substitutional F at the O site in amorphous InGaZnO4, first shell of the O site before the defect is introduced: Zn at 1.97 Å, In at 2.06, 2.20 and 2.21 Å by HISS (remark: a learned potential made the glass; not checked against measurements; one site in one model) → reaction energy of filling the O vacancy (negative if favourable) (from ½F2, charge 0 when empty and +1 when filled, Fermi level at the conduction band minimum) -3.53 eV, reaction energy of filling the O vacancy (negative if favourable) (from ½F2, charge +2 when empty and +1 when filled, Fermi level at the conduction band minimum) -5.11 eV